Within PBEsol at r2SCAN's lattice, As on N's site next to P on N's site in wurtzite GaN [P63mc] (charge 0, C1 symmetry, local vibrational mode: the 2nd highest of 3, in a phonon gap) (remark: its lab check passed, but had no case like this) is found to have a vibrational frequency in the harmonic approximation of 466 1/cm. an MFM capacitor at 0 V (ferroelectric: Pca21 Hf0.5Zr0.5O2 (001), both electrodes: Si-terminated WSi2 (001)) (8 cation planes thick, ordered alloy, tetragonal WSi2 strained to fit the film, abrupt single-domain model, polarization counted from cubic fluorite) was studied in PBEsol on r2SCAN+rVV10 geometries (remark: not checked against measurements), where its out-of-plane electric field in the film (negative when opposite to the polarization) equals 4.9 MV/cm. An In atom (bonded to 5 O; to 6 O without the defect; 2.22 Å from the defect) at an O vacancy (charge +2; the missing O was bonded to 1 In and 2 Ga; nearest metals Ga at 2.0 Å, Ga at 2.1 Å, In at 2.2 Å, Ga at 3.3 Å and Ga at 3.5 Å) in amorphous indium-gallium oxide (1:2 In:Ga) was studied in r2SCAN (remark: such values missed their lab check, which had only other elements; a learned potential made the glass), where its ¹¹⁵In C_Q equals -208 MHz and its quadrupolar asymmetry parameter ηQ equals 0.34. Within r2SCAN+rVV10, fluorinated anatase TiO2(101), with 5.2 terminal F and 5.2 bridging F per nm², after adsorbing 3.4 HF per nm² (1.16 nm² cell) (remark: a rebuilt layer, which a real surface needn't reach) is found to have a modification-induced vacuum level shift, measured against the potential deep inside the slab of -0.17 eV.